Y2C3 (space group I-43d) by r2SCAN => cell volume per atom 14.0 Å^3/atom
orthorhombic lanthanum indate (space group #62) by HSE06 => theoretical smallest direct gap 4.34 eV, theoretical band gap with SOC 4.34 eV, density 7.16 g cm⁻³, E<sub>hull</sub> (compound itself excluded from the hull) -15 meV atom⁻¹
indium titanate (space group #62) by r2SCAN+rVV10 => G 64 GPa, elastic modulus (E) 169 GPa
SbB<sub>3</sub>O<sub>6</sub> (space group #205) by r2SCAN => formation energy from the elements -2.23 eV/atom
Bi<sub>2</sub>AgCuK<sub>4</sub> (space group #12), neutral Ag vacancy (VAg) by r2SCAN+rVV10 => change in net magnetic moment per vacancy 1 μ_B
Au<sub>2</sub>SiS<sub>3</sub> (space group #69) by HSE06 => theoretical smallest direct gap 2.40 eV
Pt3Au (space group P-3m1), (0001) surface by r2SCAN => meta-GGA (r2SCAN) adsorption energy for *H 0.16 eV, meta-GGA (r2SCAN) adsorption energy for *S -0.11 eV, r2SCAN-calculated ΔΔE_ads(H − S) 0.27 eV
ZrLa<sub>2</sub>CaO<sub>6</sub> (space group #14) by HSE06 => cell volume per atom 14.5 Å^3/atom
In<sub>4</sub>Se<sub>3</sub>S<sub>3</sub> (space group #109) by r2SCAN+rVV10 => cell volume per atom 25.9 Å^3/atom
Hf<sub>7</sub>Li<sub>8</sub>N<sub>12</sub> (space group #12) by r2SCAN => cell volume per atom 10.5 Å^3/atom
AlLaSrSiO₆ (space group F4̄3m, no. 216) by r2SCAN => magnetic moment 0.00 Bohr magnetons per atom
CoMnTi<sub>2</sub> (space group #225) by r2SCAN => incompressibility 186 GPa